| crystal | space group | case | functional | remark | result |
|---|---|---|---|---|---|
| LiGe2P3 | Imm2 | - | DFT (PBEsol) | - | K0 57 GPa |
| W2Mo2CrC5 | Pm | Amm2 order with 25% unlike pairs | r2SCAN meta-GGA | - | volume per atom 10.0 A^3/atom |
| Al4B3P3As4 | R3m | -0.75% uniaxial strain along [0001] | HSE06 hybrid DFT | - | calculated Eg (direct) 1.314 eV |
| Cu2ZnTiS2Se2 | Ama2 | - | r2SCAN meta-GGA | - | density ρ 4.720 g/cm^3; mean nearest-neighbor separation 2.322 Å; unit cell dimension a 7.624 Å; lattice parameter b 7.704 Å; c lattice constant 11.08 Å |
| Cu2CdTiSeS3 | P1 | - | DFT-LDA | - | hole effective mass mh* harmonically averaged over directions 0.909 mₑ |
| SeO3 | P-421c | - | r2SCAN meta-GGA | - | calculated Eg (direct) 3.076 eV |
| C4H10Se | P1 | constrained to the C4H10S lattice | MS-PBEl | - | average electron effective mass 0.98 mₑ |
| Ti2CoMg | F-43m | constrained to the Mn2CoMg lattice | WC | - | magnetic moment per atom 0.28 μB/atom |
| Ta2Nb2VN5 | P-6m2 | +3% equibiaxial strain in (0001) | r2SCAN meta-GGA | - | mean density of states in a window of roughly ±0.2 eV centred on EF 0.085 states/eV per atom; total energy per atom referenced to zero strain 42.84 meV/atom; direction-averaged in-plane stress σip (positive for tension) 20.95 GPa |
| Pt7Ni | Fm-3m | no spin | AM05 | - | volume per atom 14.4 A^3/atom |
| VCoGe | Pnma | - | vdW-DF3-opt1 | - | calculated band-gap energy 0.00 eV |
| FeWP2 | P6_3/mmc | - | DFT (PBEsol) | doubtful: the average over energy may be far from the value at the Fermi level itself, and can even change the other way | mean density of states in a window of roughly ±0.4 eV centred on EF 0.701 states/eV per atom |
| ordered TaW0.8Mo0.2 | P4/mmm | -1.5% [110] uniaxial strain | EAM (force field) | - | total energy per atom referenced to zero strain 3.234 meV/atom; applied uniaxial stress (σ > 0 for tension) -4.088 GPa |
| AuCu3-type UAl3 | - | - | DFT-LDA | not the ground state | magnetic moment per atom 0.50 μB/atom |
| MoNiAg2Al6 | Amm2 | -1% [100] uniaxial strain | MS-PBEl | - | mean density of states in a window of roughly ±0.2 eV centred on EF 0.300 states/eV per atom |
| Fe2AlGe | Pmmm | P4/mmm-ordered, unlike-pair fraction 33% | vdW-DF2 | - | magnetic moment per atom 0.00 μB/atom |
| Cu2HgGeTe4 | Fmm2 | - | DFT-LDA | - | calculated band-gap energy 0.00 eV |
| Cd5OTe4 | I-4m2 | - | DFT (PBEsol) | - | Debye characteristic temperature from elastic data 149.8 K |
| LiScRhPt | F-43m | - | HSE06 hybrid DFT | without LO-TO splitting | maximum zone-center phonon frequency (no LO-TO splitting) 400 cm^-1 |
| Cd2HfZrN4 | Imma | Imma-ordered, unlike-pair fraction 62% | HSE06 hybrid DFT | doubtful: it includes the strain energy of another functional's geometry | energy per atom referenced to the P2/m atomic arrangement 124.4 meV/atom |
| InGaCrAlO6 | R3 | spin-parallel state | r2SCAN meta-GGA | - | largest atomic spin magnetic moment 2.400 μB |
| BaPbHf2O6 | Fm-3m | - | DFT-LDA | - | formation energy from the elements -3.37 eV per atom |
| LuNi3Si2 | P6/mmm | +1% equibiaxial strain in (0001) | r2SCAN meta-GGA | - | ε⊥ (normal to the (0001) plane) -0.602 % |
| LaCuAg3Si2 | Amm2 | -3% equibiaxial strain in (001) | DFT (PBEsol) | - | volume per atom 17.2 A^3/atom |